Calculated properties

Nb on top of BP(001) was studied in r2SCAN with HSE06 band edges (remark: this method failed a lab check: a barrier's change between two contacts on one III–V crystal; this method failed a lab check: a barrier's change between two nitrides or other such compounds on Si or Ge), where its n-type barrier height equals 0.733 eV and its p-type barrier height equals 1.21 eV.
Pnma PtSi(011) on Cmcm BaPd(010) was studied in r2SCAN+rVV10, where its separation work equals 1.85 J m-2, its shortest interatomic distance across the interface equals 2.33 Å and its Φ(PtSi) − Φ(BaPd) equals 2.87 eV.
the Re(10-10) [P63/mmc]/Li3TaO4(001) [C2/c] interface was studied in r2SCAN+rVV10, where its shortest interatomic distance across the interface equals 2.06 Å and its interface dipole (ID) equals 1.20 eV.
a film of Cs2PbCl6(110) [Fm-3m] on BaSnO3(110) [Pm-3m] was studied in r2SCAN+rVV10 with HSE06 band edges, where its band offset VBM(Cs2PbCl6) − VBM(BaSnO3) equals -1.06 eV and its band offset CBM(Cs2PbCl6) − CBM(BaSnO3) equals -1.22 eV.